Simulation summary

LAK on r²SCAN geometries gives an O atom (bonded to 3 Ga; 2.70 Å from the defect) at interstitial H (charge -1; as a hydroxyl; nearest metals Ga at 2.3 Å, Ga at 2.4 Å, Ga at 2.6 Å, Zn at 2.7 Å and Ga at 3.1 Å) in amorphous gallium-zinc oxide (5:1 Ga:Zn) (remark: such values missed their lab check; a learned potential made the glass; metals trap two of the electrons) a quadrupole coupling C_Q of ¹⁷O of 5.95 MHz. LAK on r²SCAN geometries predicts that an O atom (bonded to 1 In and 2 Ga; 2.53 Å from the defect) at an O vacancy holding one H (charge -1; as H on metal; the missing O was bonded to 1 In and 2 Ga; nearest metals Ga at 1.7 Å, Ga at 1.9 Å, In at 2.2 Å, In at 3.2 Å and Ga at 3.5 Å) in amorphous indium-gallium oxide (1:2 In:Ga) (remark: such values missed their lab check; a learned potential made the glass; the structure isn't a minimum in HSE06; metals trap two of the electrons, and in HSE06 such forms are almost never as stable as charge +1) has a quadrupole coupling C_Q of ¹⁷O of 5.91 MHz. LAK on r²SCAN geometries predicts that an O atom (bonded to 2 Ga and 1 Zn at 1.84 to 1.93 Å) in amorphous Ga-Zn oxide (Ga:Zn = 1:1) (defect-free, quenched sample 7) (remark: such values missed their lab check; a learned potential made the glass) has a quadrupole coupling C_Q of ¹⁷O of 4.14 MHz. LAK on r²SCAN geometries gives an O atom (bonded to 2 In and 1 Ga at 1.84 to 2.15 Å) in amorphous oxide with a metal composition of In:Ga:Zn = 3:2:1 (pristine structure from quench run 3) (remark: such values missed their lab check; a learned potential made the glass) a quadrupole coupling C_Q of ¹⁷O of 4.22 MHz. LAK on r²SCAN geometries predicts that an O atom (bonded to 1 Ga and 2 Zn; 2.34 Å from the defect) at interstitial H (charge -1; as H on metal; nearest metals Zn at 1.6 Å, Ga at 1.9 Å, Ga at 2.7 Å, Zn at 2.7 Å and Zn at 3.6 Å) in amorphous In-Ga-Zn oxide (In:Ga:Zn = 1:3:2) (remark: such values missed their lab check; a learned potential made the glass; usually not the lowest form at this charge) has a quadrupole coupling C_Q of ¹⁷O of 5.16 MHz. LAK on r²SCAN geometries gives an O atom (bonded to 3 Ga; 3.10 Å from the defect) at an O vacancy holding one H (charge +1; as H on metal; the missing O was bonded to 3 Ga; nearest metals Ga at 1.9 Å, Ga at 1.9 Å, Ga at 2.2 Å, Ga at 3.2 Å and Ga at 3.4 Å) in amorphous Ga2O3 (remark: such values missed their lab check; a learned potential made the glass) a quadrupole coupling C_Q of ¹⁷O of 4.92 MHz. r²SCAN with semicore states predicts that an O atom (bonded to 3 In at 2.05 to 2.13 Å) in amorphous indium-gallium oxide (3:1 In:Ga) (pristine structure from quench run 8) (remark: such values missed their lab check; a learned potential made the glass) has a quadrupole coupling C_Q of ¹⁷O of 5.32 MHz. LAK on r²SCAN geometries predicts that an O atom (bonded to 2 In and 1 Ga; 2.40 Å from the defect) at an O vacancy holding two H (charge 0; as two H on metals; the missing O was bonded to 2 In and 2 Ga; nearest metals Ga at 2.2 Å, In at 2.3 Å, In at 2.4 Å, Ga at 2.5 Å and In at 3.4 Å) in amorphous oxide with a metal composition of In:Ga:Zn = 2:3:1 (remark: such values missed their lab check; a learned potential made the glass) has a quadrupole coupling C_Q of ¹⁷O of 5.35 MHz.